First-principles data

Within r2SCAN, NaMgAs (sodium magnesium arsenide) [P4/nmm, No. 129] is found to have a mass per unit volume of 2.98 g/cm³, a formation energy with respect to competing phases of -97 meV atom⁻¹ and an E_coh of 2.68 eV/atom.

Within PBE, CeCoSi2 (cerium cobalt silicide) [Cmcm, No. 63] is found to have a mass per unit volume of 6.31 g/cm³, a formation energy with respect to competing phases of -23 meV atom⁻¹, an E_coh of 5.41 eV/atom and a density of states at the Fermi energy of 0.89 per eV per atom.